* YWO₄ (Cmmm), neutral O vacancy (4-fold site), 24-atom cell, μi = μi(pure element): DFT-HSE06 (remark: doubtful: it includes the strain energy of another functional's geometry) formation energy 3.01 eV
* ordered Sc₀.₅Al₀.₅N (Pm), neutral N vacancy (site 1 of 8), 32-atom cell, μi = μi(pure element): SevenNet-l3i5+D3(BJ) (machine-learned potential) formation energy 5.09 eV
* Ba2AgAuSb2 (P-6m2), neutral Au vacancy, 24-atom cell, from the pure elements: DFT-HSE06 (remark: doubtful: it includes the strain energy of another functional's geometry) formation energy 1.11 eV
* ZrTaMo2S8 (P-6m2), neutral S vacancy (site 3 of 4), 36-atom cell, from the pure elements: rev-vdW-DF2 (remark: doubtful: the cells may differ in a second way, such as a distortion that only some of them made, so their differences needn't come from the stated change) formation energy 3.46 eV
* YbGa₂Al₂ (I4/mmm), neutral interstitial N atom, 25-atom cell, μi = μi(pure element): DFT-r2SCAN (remark: doubtful) formation energy -0.08 eV
* Li₃AlGa₂O₆ (C2/m), neutral Li vacancy (site 2 of 2), 36-atom cell, μi = μi(pure element): PBEsol+D3 (remark: doubtful: it includes the strain energy of another functional's geometry) formation energy 5.31 eV
* Na₃PoF (Pm-3m), neutral F vacancy, 40-atom cell, μi = μi(pure element): DFT-HSE06 (remark: doubtful: it includes the strain energy of another functional's geometry) formation energy 6.12 eV
* NbRh₂Pt (P4/mmm), neutral Pt vacancy, 32-atom cell, μi = μi(pure element): mBEEF (remark: doubtful: it includes the strain energy of another functional's geometry) formation energy 3.24 eV
* Ga2AlNAs2 (Cm), neutral Al vacancy, 36-atom cell, from the pure elements: r2SCAN+D4 formation energy 4.35 eV
* ordered ZnS₀.₅Se₀.₂₅Te₀.₂₅ (P3m1), neutral Zn vacancy (site 1 of 8), 48-atom cell, μi = μi(pure element): DFT (LDA) (remark: doubtful: it includes the strain energy of another functional's geometry) formation energy 2.17 eV
* TiNiGe (P31m), neutral Ge vacancy (next to 3 Ni and 6 Ti), 27-atom cell, μi = μi(pure element): MS2 (remark: doubtful: it includes the strain energy of another functional's geometry) formation energy 3.70 eV
* IrGeP (Pmn2₁), neutral Ge-on-Ir antisite, 24-atom cell, μi = μi(pure element): DFT-HSE06 (remark: doubtful: it includes the strain energy of another functional's geometry) formation energy 4.32 eV